r2SCAN on HSE06 geometries predicts that Ag on Mg's site in MgO in Fm-3m (charge +1, spin 1, about Oh symmetry, nucleus: Mg with 6 O at 2.06 to 2.11 Å, 4.25 Å from the atom with the most spin, mean of 6 alike) (remark: the isotropic part lacks core polarization) has an isotropic ²⁵Mg hyperfine coupling a of -0.95 MHz and an axial ²⁵Mg hyperfine coupling b (A∥ = a + 2b) of -0.29 MHz. DD-PBE0 on HSE06 geometries gives a nearest-neighbor Mg_Si–F_i pair in 4H-silicon carbide (4H polytype, charge 0, spin 1/2, on the quasi-cubic site of Si, about Cs symmetry, nucleus: Mg with 1 F at 1.79 Å, 4 C at 2.02 to 2.29 Å and 3 Si at 2.56 to 2.64 Å, part of the defect, 2.19 Å from the atom with the most spin) (remark: the isotropic part lacks core polarization) an isotropic ²⁵Mg hyperfine coupling a of 2.67 MHz and an axial ²⁵Mg hyperfine coupling b (A∥ = a + 2b) of -2.84 MHz.